## normal spinel nickel aluminate
r²SCAN results
remark: doubtful: the cells may differ in a second way, such as a distortion that only some of them made, so their differences needn't come from the stated change
average DOS within approximately ±0.4 eV of the Fermi level: 0.430 states/eV per atom

## Mg2Y2Rh4Sn3Si in Cm
GGA-PBEsol results
volume per atom: 19 A^3/atom